Calculated properties

RbCoIrS3 in P21/m / r2SCAN meta-GGA / sizes of spin moments (with spin-orbit coupling, Co): 2.10 μB
NpGaCsBr6 in P312, No. 149 / r²SCAN+U / sizes of spin moments (with spin-orbit coupling, Np): 2.86 μB / net spin moment (with spin-orbit coupling): 2.88 μB per formula unit